When the ligand-exchange pathway from SiH(CH3)3 + BH3 to SiH2(CH3)2 + BH2CH3 in the gas phase is calculated with ωB97M-V//ωB97X-D3(BJ), the transmission coefficient κ (Eckart tunneling, highest TS, 100 °C) is 1, the transmission coefficient κ (Eckart tunneling, highest TS, 200 °C) is 1, the transmission coefficient κ (Eckart tunneling, highest TS, 300 °C) is 1 and the transmission coefficient κ (Eckart tunneling, highest TS, 400 °C) is 1.

When the gas-phase reaction MoOCl4 + Si(NH2)(OSiH3)3 → MoO(NH2)Cl3 + SiCl(OSiH3)3 (second reactant: a molecular model of an amino group on oxide; surface modeled: silicon oxynitride) is calculated with ωB97M-V//ωB97X-D3(BJ), the transmission coefficient κ (Eckart tunneling, highest TS, 100 °C) is 1, the transmission coefficient κ (Eckart tunneling, highest TS, 200 °C) is 1, the transmission coefficient κ (Eckart tunneling, highest TS, 300 °C) is 1 and the transmission coefficient κ (Eckart tunneling, highest TS, 400 °C) is 1.

When the gas-phase protolysis SiHCl3 + HN(CH3)2 → SiHCl2N(CH3)2 + HCl is calculated with ωB97M-V//ωB97X-D3(BJ), the transmission coefficient κ (Eckart tunneling, highest TS, 100 °C) is 1, the transmission coefficient κ (Eckart tunneling, highest TS, 200 °C) is 1, the transmission coefficient κ (Eckart tunneling, highest TS, 300 °C) is 1 and the transmission coefficient κ (Eckart tunneling, highest TS, 400 °C) is 1.

We ran ωB97M-V//ωB97X-D3(BJ) on the gas-phase reaction Si(CH3)2(N(CH3)2)2 + Si(OCH3)(OSiH3)3 → Si(CH3)2(OCH3)(N(CH3)2) + Si(OSiH3)3(N(CH3)2) (second reactant: a molecular model of a methoxy group; surface modeled: silica) and found that its transmission coefficient κ (Eckart tunneling, highest TS, 100 °C) is 1, its transmission coefficient κ (Eckart tunneling, highest TS, 200 °C) is 1, its transmission coefficient κ (Eckart tunneling, highest TS, 300 °C) is 1 and its transmission coefficient κ (Eckart tunneling, highest TS, 400 °C) is 1.

When the gas-phase protolysis MoO2Br2 + (CH3)2NNH2 → MoO2(CH3N(CH3)NH)Br + HBr is calculated with ωB97M-V//ωB97X-D3(BJ), the transmission coefficient κ (Eckart tunneling, highest TS, 100 °C) is 1, the transmission coefficient κ (Eckart tunneling, highest TS, 200 °C) is 1, the transmission coefficient κ (Eckart tunneling, highest TS, 300 °C) is 1 and the transmission coefficient κ (Eckart tunneling, highest TS, 400 °C) is 1.

When the gas-phase ligand exchange Ni(CH2CHCH2)2 + AlCl3 → Ni(CH2CHCH2)Cl + Al(CH2CHCH2)Cl2 is calculated with ωB97M-V//ωB97X-D3(BJ), the transmission coefficient κ (Eckart tunneling, highest TS, 100 °C) is 1, the transmission coefficient κ (Eckart tunneling, highest TS, 200 °C) is 1, the transmission coefficient κ (Eckart tunneling, highest TS, 300 °C) is 1 and the transmission coefficient κ (Eckart tunneling, highest TS, 400 °C) is 1.

We ran ωB97M-V//ωB97X-D3(BJ) (ωB97X-V for some structures) on the gas-phase reaction MoOF4 + HOSiH2OSiH2OH → Mo(OSiH2OSiH2OH)(OH)F4 (second reactant: a molecular model of a pair of neighbouring silanols; surface modeled: silica) and found that its transmission coefficient κ (Eckart tunneling, highest TS, 100 °C) is 3.9, its transmission coefficient κ (Eckart tunneling, highest TS, 200 °C) is 2.2, its transmission coefficient κ (Eckart tunneling, highest TS, 300 °C) is 1.7 and its transmission coefficient κ (Eckart tunneling, highest TS, 400 °C) is 1.5.

When the bimolecular gas-phase abstraction step H + Nb(CH3)3Cl2 → Nb(CH3)3Cl + HCl is calculated with ωB97M-V//ωB97X-D3(BJ), the transmission coefficient κ (Eckart tunneling, highest TS, 100 °C) is 5.7, the transmission coefficient κ (Eckart tunneling, highest TS, 200 °C) is 2.8, the transmission coefficient κ (Eckart tunneling, highest TS, 300 °C) is 2 and the transmission coefficient κ (Eckart tunneling, highest TS, 400 °C) is 1.7.

We ran ωB97M-V//ωB97X-D3(BJ) on the gas-phase silylation Ta((CH3)3CN)(N(CH3)2)3 + SiH4 → Ta((CH3)3CN)(N(CH3)2)2(SiH3) + HN(CH3)2 and found that its transmission coefficient κ (Eckart tunneling, highest TS, 100 °C) is 1.6, its transmission coefficient κ (Eckart tunneling, highest TS, 200 °C) is 1.3, its transmission coefficient κ (Eckart tunneling, highest TS, 300 °C) is 1.2 and its transmission coefficient κ (Eckart tunneling, highest TS, 400 °C) is 1.2.

We ran ωB97M-V//ωB97X-D3(BJ) on the gas-phase abstraction WF6 + CH3 → WF5 + CH3F and found that its transmission coefficient κ (Eckart tunneling, highest TS, 100 °C) is 1.9, its transmission coefficient κ (Eckart tunneling, highest TS, 200 °C) is 1.5, its transmission coefficient κ (Eckart tunneling, highest TS, 300 °C) is 1.3 and its transmission coefficient κ (Eckart tunneling, highest TS, 400 °C) is 1.2.

We ran ωB97M-V//ωB97X-D3(BJ) on the gas-phase abstraction SiBr4 + H → SiBr3 + HBr and found that its transmission coefficient κ (Eckart tunneling, highest TS, 100 °C) is 1.2, its transmission coefficient κ (Eckart tunneling, highest TS, 200 °C) is 1.1, its transmission coefficient κ (Eckart tunneling, highest TS, 300 °C) is 1.1 and its transmission coefficient κ (Eckart tunneling, highest TS, 400 °C) is 1.1.

When the gas-phase protolysis WH2Cp2 + HI → WH2CpI + CpH is calculated with ωB97M-V//ωB97X-D3(BJ), the transmission coefficient κ (Eckart tunneling, highest TS, 100 °C) is 1, the transmission coefficient κ (Eckart tunneling, highest TS, 200 °C) is 1, the transmission coefficient κ (Eckart tunneling, highest TS, 300 °C) is 1 and the transmission coefficient κ (Eckart tunneling, highest TS, 400 °C) is 1.

When the gas-phase oxidative addition PtCl2(CO)2 + CH4 → PtH(CH3)Cl2(CO)2 is calculated with ωB97M-V//ωB97X-D3(BJ), the transmission coefficient κ (Eckart tunneling, highest TS, 100 °C) is 1.8, the transmission coefficient κ (Eckart tunneling, highest TS, 200 °C) is 1.4, the transmission coefficient κ (Eckart tunneling, highest TS, 300 °C) is 1.3 and the transmission coefficient κ (Eckart tunneling, highest TS, 400 °C) is 1.2.

When the gas-phase ligand exchange WF6 + AlH(CH3)2 → WHF5 + Al(CH3)2F is calculated with ωB97M-V//ωB97X-D3(BJ), the transmission coefficient κ (Eckart tunneling, highest TS, 100 °C) is 1, the transmission coefficient κ (Eckart tunneling, highest TS, 200 °C) is 1, the transmission coefficient κ (Eckart tunneling, highest TS, 300 °C) is 1 and the transmission coefficient κ (Eckart tunneling, highest TS, 400 °C) is 1.

We ran ωB97M-V//ωB97X-D3(BJ) on the gas-phase abstraction Ir(EtCp)(cod) + H → Ir(cyclo[C(CH2CH2)CHCHCHCH])(cod) + H2 (cod: 1,5-cyclooctadiene) and found that its transmission coefficient κ (Eckart tunneling, highest TS, 100 °C) is 3.7, its transmission coefficient κ (Eckart tunneling, highest TS, 200 °C) is 2.2, its transmission coefficient κ (Eckart tunneling, highest TS, 300 °C) is 1.7 and its transmission coefficient κ (Eckart tunneling, highest TS, 400 °C) is 1.5.

We ran ωB97M-V//ωB97X-D3(BJ) on the ligand-exchange pathway from NbBr5 + Al(C2H5)3 to Nb(C2H5)Br4 + Al(C2H5)2Br in the gas phase and found that its transmission coefficient κ (Eckart tunneling, highest TS, 100 °C) is 1, its transmission coefficient κ (Eckart tunneling, highest TS, 200 °C) is 1, its transmission coefficient κ (Eckart tunneling, highest TS, 300 °C) is 1 and its transmission coefficient κ (Eckart tunneling, highest TS, 400 °C) is 1.

When the SiH3N(CH2)(CH3) + CH4 abstraction channel of the gas-phase SiH3N(CH3)2 + CH3 reaction is calculated with ωB97M-V//ωB97X-D3(BJ), the transmission coefficient κ (Eckart tunneling, highest TS, 100 °C) is 5.8, the transmission coefficient κ (Eckart tunneling, highest TS, 200 °C) is 2.8, the transmission coefficient κ (Eckart tunneling, highest TS, 300 °C) is 2 and the transmission coefficient κ (Eckart tunneling, highest TS, 400 °C) is 1.7.

We ran ωB97M-V//ωB97X-D3(BJ) on the Ir(CO)4 + H2O abstraction channel of the gas-phase IrH(CO)4 + OH reaction and found that its transmission coefficient κ (Eckart tunneling, highest TS, 100 °C) is 1, its transmission coefficient κ (Eckart tunneling, highest TS, 200 °C) is 1, its transmission coefficient κ (Eckart tunneling, highest TS, 300 °C) is 1 and its transmission coefficient κ (Eckart tunneling, highest TS, 400 °C) is 1.

We ran ωB97M-V//ωB97X-D3(BJ) on WF6 + H2O2 → W(OOH)F5 + HF (gas-phase protonolysis) and found that its transmission coefficient κ (Eckart tunneling, highest TS, 100 °C) is 1, its transmission coefficient κ (Eckart tunneling, highest TS, 200 °C) is 1, its transmission coefficient κ (Eckart tunneling, highest TS, 300 °C) is 1 and its transmission coefficient κ (Eckart tunneling, highest TS, 400 °C) is 1.

When the gas-phase ligand exchange NbI5 + SiH2Cl2 → NbClI4 + SiH2ClI is calculated with ωB97M-V//ωB97X-D3(BJ), the transmission coefficient κ (Eckart tunneling, highest TS, 100 °C) is 1, the transmission coefficient κ (Eckart tunneling, highest TS, 200 °C) is 1, the transmission coefficient κ (Eckart tunneling, highest TS, 300 °C) is 1 and the transmission coefficient κ (Eckart tunneling, highest TS, 400 °C) is 1.

We ran ωB97M-V//ωB97X-D3(BJ) on the gas-phase abstraction Ni(acac)2 + H → Ni(CH3C(O)CHC(CH2)O)(acac) + H2 (acac: acetylacetonate) and found that its transmission coefficient κ (Eckart tunneling, highest TS, 100 °C) is 4.7, its transmission coefficient κ (Eckart tunneling, highest TS, 200 °C) is 2.6, its transmission coefficient κ (Eckart tunneling, highest TS, 300 °C) is 1.9 and its transmission coefficient κ (Eckart tunneling, highest TS, 400 °C) is 1.6.

When the gas-phase reaction Hf(CH3)2Cp2 + cyclo[OSiH2OSiH2OSiH2] → Hf(OSiH2OSiH2OSiH2CH3)(CH3)Cp2 (second reactant: a molecular model of a siloxane ring of three Si; surface modeled: silica) is calculated with ωB97M-V//ωB97X-D3(BJ), the transmission coefficient κ (Eckart tunneling, highest TS, 100 °C) is 1, the transmission coefficient κ (Eckart tunneling, highest TS, 200 °C) is 1, the transmission coefficient κ (Eckart tunneling, highest TS, 300 °C) is 1 and the transmission coefficient κ (Eckart tunneling, highest TS, 400 °C) is 1.

When the gas-phase reaction Si(CH3)3(NHSi(CH3)3) + SiH3NHSiH3 → Si(CH3)3(N(SiH3)2) + Si(CH3)3(NH2) (second reactant: a molecular model of an imide bridge; surface modeled: silicon nitride) is calculated with ωB97M-V//ωB97X-D3(BJ), the transmission coefficient κ (Eckart tunneling, highest TS, 100 °C) is 1, the transmission coefficient κ (Eckart tunneling, highest TS, 200 °C) is 1, the transmission coefficient κ (Eckart tunneling, highest TS, 300 °C) is 1 and the transmission coefficient κ (Eckart tunneling, highest TS, 400 °C) is 1.

We ran ωB97M-V//ωB97X-D3(BJ) on the gas-phase protolysis Ru(EtCp)2 + CH3OH → Ru(CH3O)(EtCp) + EtCpH (EtCpH: 1-ethylcyclopentadiene) and found that its transmission coefficient κ (Eckart tunneling, highest TS, 100 °C) is 1, its transmission coefficient κ (Eckart tunneling, highest TS, 200 °C) is 1, its transmission coefficient κ (Eckart tunneling, highest TS, 300 °C) is 1 and its transmission coefficient κ (Eckart tunneling, highest TS, 400 °C) is 1.

We ran ωB97M-V//ωB97X-D3(BJ) on the gas-phase silylation MoHCp(CO)3 + SiH4 → Mo(SiH3)Cp(CO)3 + H2 and found that its transmission coefficient κ (Eckart tunneling, highest TS, 100 °C) is 1.3, its transmission coefficient κ (Eckart tunneling, highest TS, 200 °C) is 1.2, its transmission coefficient κ (Eckart tunneling, highest TS, 300 °C) is 1.1 and its transmission coefficient κ (Eckart tunneling, highest TS, 400 °C) is 1.1.

When the gas-phase reaction MoOCl4 + Si(OOH)(OSiH3)3 → Mo(OOSi(OSiH3)3)(OH)Cl4 (second reactant: a molecular model of a hydroperoxide; surface modeled: silica) is calculated with ωB97M-V//ωB97X-D3(BJ) (remark: another of the model's groups binds in the highest saddle, which may lie too low), the transmission coefficient κ (Eckart tunneling, highest TS, 100 °C) is 5, the transmission coefficient κ (Eckart tunneling, highest TS, 200 °C) is 2.5, the transmission coefficient κ (Eckart tunneling, highest TS, 300 °C) is 1.8 and the transmission coefficient κ (Eckart tunneling, highest TS, 400 °C) is 1.5.

When the Si(CH3)3 + SiH3Cl abstraction channel of the gas-phase SiCl(CH3)3 + SiH3 reaction is calculated with ωB97M-V//ωB97X-D3(BJ), the transmission coefficient κ (Eckart tunneling, highest TS, 100 °C) is 1, the transmission coefficient κ (Eckart tunneling, highest TS, 200 °C) is 1, the transmission coefficient κ (Eckart tunneling, highest TS, 300 °C) is 1 and the transmission coefficient κ (Eckart tunneling, highest TS, 400 °C) is 1.

When the gas-phase oxidative addition PtCl2(CO) + H2O → PtH(OH)Cl2(CO) is calculated with ωB97M-V//ωB97X-D3(BJ), the transmission coefficient κ (Eckart tunneling, highest TS, 100 °C) is 1.8, the transmission coefficient κ (Eckart tunneling, highest TS, 200 °C) is 1.4, the transmission coefficient κ (Eckart tunneling, highest TS, 300 °C) is 1.3 and the transmission coefficient κ (Eckart tunneling, highest TS, 400 °C) is 1.2.

When the gas-phase abstraction Mo(PhEt)2 + H → Mo(cyclo[C(CHCH3)CHCHCHCHCH])(PhEt) + H2 (PhEt: ethylbenzene) is calculated with ωB97M-V//ωB97X-D3(BJ), the transmission coefficient κ (Eckart tunneling, highest TS, 100 °C) is 3.1, the transmission coefficient κ (Eckart tunneling, highest TS, 200 °C) is 2, the transmission coefficient κ (Eckart tunneling, highest TS, 300 °C) is 1.6 and the transmission coefficient κ (Eckart tunneling, highest TS, 400 °C) is 1.4.

We ran ωB97M-V//ωB97X-D3(BJ) on the gas-phase silylation Ni(acac)2 + Si2H6 → Ni(SiH3)(acac) + SiH3OC(CH3)(CHC(CH3)(O)) (acac: acetylacetonate) and found that its transmission coefficient κ (Eckart tunneling, highest TS, 100 °C) is 1, its transmission coefficient κ (Eckart tunneling, highest TS, 200 °C) is 1, its transmission coefficient κ (Eckart tunneling, highest TS, 300 °C) is 1 and its transmission coefficient κ (Eckart tunneling, highest TS, 400 °C) is 1.

We ran ωB97M-V//ωB97X-D3(BJ) on the ligand-exchange pathway from WCl5 + SiH2Cl2 to WHCl4 + SiHCl3 in the gas phase and found that its transmission coefficient κ (Eckart tunneling, highest TS, 100 °C) is 1, its transmission coefficient κ (Eckart tunneling, highest TS, 200 °C) is 1, its transmission coefficient κ (Eckart tunneling, highest TS, 300 °C) is 1 and its transmission coefficient κ (Eckart tunneling, highest TS, 400 °C) is 1.

When the gas-phase ligand exchange Cu(dmap)2 + SiH2Cl2 → Cu(dmap)Cl + SiH2ClOCH(CH2N(CH3)2)(CH3) (dmap: 1-dimethylamino-2-propoxide) is calculated with ωB97M-V//ωB97X-D3(BJ), the transmission coefficient κ (Eckart tunneling, highest TS, 100 °C) is 1, the transmission coefficient κ (Eckart tunneling, highest TS, 200 °C) is 1, the transmission coefficient κ (Eckart tunneling, highest TS, 300 °C) is 1 and the transmission coefficient κ (Eckart tunneling, highest TS, 400 °C) is 1.